When La₂Al₂GeS₈ (Cmc2₁) is calculated with r²SCAN, the mean La Bader volume is 21.4 Å³, the mean Al Bader volume is 4.9 Å³, the mean Ge Bader volume is 12.7 Å³ and the mean S Bader volume is 29.0 Å³. We ran r²SCAN on SrCaAg₄In₂ (R3̄m) and found that its mean atoms-in-molecules (AIM) charge on Sr is 1.39 e, its mean atoms-in-molecules (AIM) charge on Ca is 1.39 e, its mean atoms-in-molecules (AIM) charge on Ag is -0.66 e and its mean atoms-in-molecules (AIM) charge on In is -0.07 e.